| crystal | space group | functional | theoretical band gap [eV] | experiment |
|---|---|---|---|---|
| zinc-blende GaSb | F-43m | PBEsol+D3(BJ) | 0.22 | band gap 0.7 eV (sphalerite) |